[HSE06] 3C-CSi in F4̄3m, cubic, point defect Zn_{Si}, 3C polytype, charge -1, spin 1/2, about C3v symmetry, nucleus: Si with 4 C at 1.88 to 1.89 Å, 3.43 Å from the atom with the most spin, mean of 3 alike (remark: the isotropic part lacks core polarization): isotropic HFCC of ²⁹Si = 3.29 MHz, anisotropic ²⁹Si hyperfine constant b (A∥ = a + 2b) = -0.30 MHz